First-principles data

Ge3SiC4 (space group P-6m2, No. 187) by evGW@r²SCAN => calculated minimum direct band gap 2.241 eV
NbScO4 (space group C2/c, No. 15) by DFT-HSE06 => formation energy per atom -3.25 eV/atom
CaHF (space group P-43m, No. 215) by HSE06+BSE => binding energy of the first direct exciton 1.582 eV, lowest optically allowed excitonic transition energy 3.470 eV, strong-absorption onset (α = 10 μm⁻¹) 3.322 eV, reflectivity at 589 nm 8.586 %, optical constant n at 589 nm 1.829
Si3Ge4 (space group C2/m, No. 12), under 1 GPa pressure by GFN1-xTB (tight binding) => V/N 23.0 Å³/atom
Ba2Pb2Sb2O (space group I4/mmm) by DFT-PBEsol => electronic density of states near the Fermi level (within about 0.2 eV) 0.186 states/eV per atom
Cd2Pt2Mg3 (space group R-3m, No. 166) by DFT-r2SCAN => V/N 19.0 Å³/atom
SnGe3Pb6 (space group Imm2) by PET-MAD-S 1.6 (machine-learned potential) (remark: without LO-TO splitting) => highest Γ-point phonon frequency 205 cm^-1
Y2HfN2S2 (space group I4/mmm) by DFT-HSE06 (remark: doubtful: it includes the strain energy of another functional's geometry) => formation energy per atom -1.95 eV/atom
Ga2In2ScN5 (space group Immm, No. 71) by DFT-r2SCAN => directionally averaged hole effective mass (harmonic mean) 0.517 m0
CuSc2O4 (space group I4/mmm, No. 139) by PBEsol+DMFT => largest long-lived d-shell local moment in the paramagnetic state 0.225 Bohr magnetons, highest instantaneous on-site magnetic moment of the d electrons 0.807 Bohr magnetons, m*/m_band 2.118
TaMo3Se6Te2 (space group Cm) by r²SCAN-L (remark: doubtful: it includes the strain energy of another functional's geometry) => formation energy per atom -0.62 eV/atom
RhCrCoSe4 (space group Cm, No. 8), 120° spiral magnetic order by AM05 => magnetic moment per atom 0.00 μB per atom